Computed values

At the PBEsol level, wurtzite InSb (started as Cmc21) shows an energy difference ΔE vs. the rock salt (B1) structure of -72.03 meV per atom.

According to MS2, SnTe (P63/mmc) (started as wurtzite) (remark: doubtful: it includes the strain energy of another functional's geometry) has an energy difference ΔE vs. the rock salt (B1) structure of 182.3 meV per atom.

According to r2SCAN+D4, cinnabar-type CdTe (remark: doubtful: it includes the strain energy of another functional's geometry) has an energy difference ΔE vs. the rock salt (B1) structure of -57.64 meV per atom.

At the PET-OMAD-S (machine-learned potential) level, GeSe (F-43m) (remark: doubtful: it includes the strain energy of another functional's geometry) shows an energy difference ΔE vs. the rock salt (B1) structure of 316.1 meV per atom.